DFT results

Task: estimate the r2SCAN+rVV10 result for the strontium indium oxide SrIn2O4 (Pnma, orthorhombic).
Answer: bulk modulus K 151 GPa

Q: What does r2SCAN give for Zr4In5 (I4/mmm)?
A: The magnetic moment per atom is 0.00 μB per atom.

Task: estimate the r2SCAN result for AuAl (Pnma).
Answer: ΔHf -0.40 eV/atom
Measurements on AuAl (phase not stated) find a formation enthalpy of -18.5 kcal/mol (298 K).

Q: What does r2SCAN+rVV10 give for the (12-33) face of Na7Cd2 intermetallic (P-3m1, trigonal)?
A: The work function φ is 2.78 eV.

Q: What does r2SCAN give for V3H4 (Fd-3m)?
A: The density is 4.88 g/cm³, the decomposition energy (negative if stable) is 93 meV per atom, the E_coh per atom is 3.52 eV/atom and the density of states at the Fermi energy is 0.43 per eV per atom.

Task: estimate the r2SCAN+U result for the lithium gallium chromium oxide Li4GaCr3O8 (P2/m, monoclinic).
Answer: modulus of elasticity in shear 87 GPa and tensile modulus 217 GPa

Q: What does a symmetry test for piezoelectricity give for TlCr(SO4)2 (C2/m, monoclinic)?
A: The highest thin-film figure of merit for energy harvesting (e31,f²/ε) is 0.0 GPa, the hydrostatic piezoelectric strain constant is 0.0 pC/N, the max. piezoelectric shear coefficient d_shear is 0.0 pC/N and the maximum thickness-shear mode (TSM) coupling k² is 0.0 %.

Task: estimate the r2SCAN result for Li2Sr2Ge5O13 (P-1).
Answer: ΔHf -2.19 eV/atom